compound, symmetry, system, functional, remark, result
a-InGaZnO4 surface at a coverage of 6.9 OH/nm², -, "band of the scissor of SiH2 bonded to two O (one mode per cell) at the reacting site after the step O-SiH2(NHtBu)* + H2O → O-SiH2(OH)* + tBuNH2 (earlier: SiH2(NHtBu)2 binds at O-H and loses NHtBu as tBuNH2), 1.2 nm² cell", r2SCAN+rVV10, "such values missed their lab check in r2SCAN+rVV10; one small patch, and a learned potential made the glass; the product may have lower forms", band position (harmonic approximation) 971 cm^-1; ν̃_harm with H replaced by ²H 713 cm^-1
α-cristobalite SiO2(101) with 4.9 single silanols per nm², -, "reaction La-O-H* + SiCl4 → La-O-SiCl3* + HCl (next cycle's ligand exchange; following O-H* + LaCp3 → O-La(C5H5)2* + CpH and then O-La(C5H5)2* + H2O → O-La(C5H5)(OH)* + CpH and then O-La(C5H5)(OH)* + H2O → O-La(OH)2* + CpH; the grafted La is bonded to two O and two OH of the surface), 1.63 nm² cell", transition-state theory on RPBE//r2SCAN+rVV10, r2SCAN+rVV10 missed its lab check on barriers; a lower path may exist; the starting surface has a lower form, log10(k/s⁻¹) for barrier crossing from an intermediate at 100 °C 8.8; log10(k/s⁻¹) for barrier crossing from an intermediate at 200 °C 9.7; log10(k/s⁻¹) for barrier crossing from an intermediate at 300 °C 10.2; log10(k/s⁻¹) for barrier crossing from an intermediate at 400 °C 10.6
NH2 adsorbed on bare Ag(111), -, "coverage 0.87 per nm², intact", RPBE, -, closest bonding distance of adsorbate N to surface Ag 2.25 Å
"protolysis of Rh(MeCp)(C6H8) with CH3SH in the gas phase, yielding Rh(CH3S)(C6H8) + MeCpH", -, "MeCpH: 1-methylcyclopentadiene, chd: 1,3-cyclohexadiene", transition-state theory with Eckart tunneling on ωB97M-V//ωB97X-D3(BJ), "this method missed its lab check on rates; part of the path wasn't followed, so the barrier may be higher", log10 of the per-collision reaction probability at 100 °C in the high-pressure limit -18.9; log10 of the per-collision reaction probability at 200 °C in the high-pressure limit -16.1; log10 of the per-collision reaction probability at 300 °C in the high-pressure limit -14.2; log10 of the per-collision reaction probability at 400 °C in the high-pressure limit -12.9
monoclinic HfO2, P21/c, "Sn on Hf's site next to interstitial O, charge +1, spin 1/2, about C1 symmetry, nucleus: O with 3 Hf at 2.03 to 2.11 Å, 4.65 Å from the atom with the most spin", r2SCAN on HSE06 geometries, in a test radical the isotropic part was over 25% off the all-electron value, ¹⁷O hyperfine coupling (A_xx + A_yy + A_zz)/3 -4.78 MHz; ¹⁷O dipolar hyperfine coupling T (A∥ = a_iso + 2T) -3.59 MHz
the gas-phase ligand exchange MoO2Br2 + SiCl(CH3)3 → MoO2BrCl + SiBr(CH3)3, -, -, transition-state theory with Eckart tunneling on r2SCAN-D4//ωB97X-D3(BJ), not checked against measurements, base-10 logarithm of the limiting high-pressure rate constant k_∞ in cm³ molecule⁻¹ s⁻¹ at 100 °C -31.0; base-10 logarithm of the limiting high-pressure rate constant k_∞ in cm³ molecule⁻¹ s⁻¹ at 200 °C -27.7; base-10 logarithm of the limiting high-pressure rate constant k_∞ in cm³ molecule⁻¹ s⁻¹ at 300 °C -25.6; base-10 logarithm of the limiting high-pressure rate constant k_∞ in cm³ molecule⁻¹ s⁻¹ at 400 °C -24.0
hexagonal La2O3, P-3m1, "N on O's site next to a vacancy of O, charge 0, spin 1/2, on the O site with 6 La at a mean 2.73 Å and the O site with 4 La at a mean 2.39 Å, about Cs symmetry, nucleus: O with 4 La at 2.30 to 2.45 Å, 2.3 Å from the atom with the most spin", HSE06 hybrid DFT, -, p-orbital spin population in the atom's PAW sphere 0.003 electrons
elementary step CH2NH* + * → CH2N* + H* on Ni2Al3(10-11) with Al termination, -, -, harmonic transition-state theory on rev-vdW-DF2, this method missed its lab check on barriers; the surface itself rearranges, "log10 k_fwd (s⁻¹) at 200 °C -1.9; log10 k_fwd (s⁻¹) at 300 °C 0.8; log10 k_fwd (s⁻¹) at 400 °C 2.7; common logarithm of the rate constant of the back reaction in s⁻¹ per site, at 300 °C and unit coverages -1.3; log10 of the reactive uptake coefficient per gas-surface collision at T = 300 °C 0.0"
β-Si3N4, -, "rhodium interstitial (Rh_{i}), charge +1, spin 1, about S6 symmetry, nucleus: Si with 4 N at 1.71 to 1.76 Å, 2.81 Å from the atom with the most spin, mean of 6 alike", r2SCAN on HSE06 geometries, -, spin density integrated over the atom's Voronoi cell -0.003 electrons
Pd2Si, P-62m, "solute Al atoms, rich limits set by the pure elements or spontaneous vacancies, ignoring other compounds", optB86b-vdW on r2SCAN geometries, not checked against measurements; this route is in doubt, "equilibrium interstitial diffusion activation energy Q in the Pd-rich limit, measured from its lowest-energy site 5.15 eV; equilibrium interstitial diffusion activation energy Q in the Si-rich limit, measured from its lowest-energy site 3.32 eV"
amorphous indium zinc oxide with an atomic In:Zn ratio of 1:1, -, "O atom (bonded to 2 In and 2 Zn; 3.78 Å from the defect) at interstitial H (charge -1; as a hydroxyl; nearest metals In at 2.5 Å, In at 2.7 Å, In at 2.8 Å, In at 2.8 Å and In at 3.1 Å)", r2SCAN meta-GGA, "such values missed their lab check; a learned potential made the glass; it may ionize in a larger cell; metals trap two of the electrons, and in HSE06 such forms are almost never as stable as charge +1", ¹⁷O C_Q 2.04 MHz; EFG asymmetry parameter η 0.53
HfB2, P6/mmm, "rhenium diffusion by exchange with a vacancy, on Hf's site, paired with a vacancy of Hf, rich limits set by the pure elements or spontaneous vacancies, ignoring other compounds", r2SCAN meta-GGA, this method missed its lab check; may not be converged with the cell's size; diffusion in real samples may be far faster, Q with thermal equilibrium vacancies (Hf-rich limit) 9.84 eV; Q with thermal equilibrium vacancies (B-rich limit) 6.63 eV
amorphous Ga-Zn oxide (Ga:Zn = 5:1), -, "Ga atom (bonded to 4 O at 1.84 Å), defect-free, quenched sample 5", r2SCAN with semicore states, such values missed their lab check; a learned potential made the glass, ⁷¹Ga quadrupolar coupling constant C_Q -19.8 MHz
single Mg adatom at a close-packed step of Pt(100), -, -, transition-state theory on r2SCAN+rVV10, this method missed its lab check on barriers; the program warned about an electronic state, Γ_hop per path for step descent at 25 °C 0.00099 s⁻¹; Γ_hop per path for step descent at 100 °C 1.5 s⁻¹; Γ_hop per path for step descent at 250 °C 5900 s⁻¹; Γ_hop per path for step descent at 400 °C 590000 s⁻¹
bare bixbyite Y2O3(111), -, "reaction YCl3* + CH3CN(g) → YCl3(CH3CN)* at a top Y atom (originally bonded to 5 O), 1.94 nm² cell", rev-vdW-DF2//r2SCAN+rVV10, not checked against measurements; a state may be metastable, ΔE of ligand uptake -0.08 eV
rutile modification of TiO2, -, "(101) film clamped to the lattice of SnO2, space group P1", HSE06 on r2SCAN+rVV10 geometries, not checked against measurements, theoretical VBM–CBM gap 3.59 eV